When the reaction SiMe2(C2H4CF3)(NMe2) → C7H15F3NSi* + H* (by C-H scission, with the H going to the surface's N; SiMe2(C2H4CF3)(NMe2) = (dimethylamino)dimethyl(3,3,3-trifluoropropyl)silane) on pristine (100) surface of TiN (simulation cell cross-section 1.16 nm²) is calculated with r²SCAN+rVV10 (remark: this method missed its lab check on barriers; crowded by its periodic images), the energy barrier with respect to the adsorbed state is 1.05 eV and the transition-state level, with the zero of energy at the separated reactants is -0.36 eV.